First-principles data

r2SCAN+D3 run on cubic calcium osmium cadmium hydride CaOsCdH6 in F-43m, cubic finished: net magnetization = 0.00 μB per atom
r2SCAN+rVV10 run on orthorhombic ZnAl2SiP4 in P2221, orthorhombic finished: net magnetization = 0.00 μB per atom
DFT-r2SCAN run on rhombohedral Ti2B2O in R-3m, rhombohedral finished: net magnetization = 0.00 μB per atom
r2SCAN+rVV10 run on monoclinic IrI2Cl in C2/m, monoclinic finished: net magnetization = 0.00 μB per atom
r2SCAN+D4 run on trigonal AlSbO3 in P-31m, trigonal finished: net magnetization = 0.00 μB per atom
DFT-r2SCAN run on tetragonal barium rhenium oxide BaRe2O8 in I4/m, tetragonal finished: net magnetization = 0.00 μB per atom
DFT-r2SCAN run on ScNb4GaB2 in I4/mcm (remark: the magnetic order is undecided) finished: net magnetization = 0.16 μB per atom
DFT-r2SCAN run on antiperovskite Sm3SnC (remark: 4f moments left out) finished: net magnetization = 0.00 μB per atom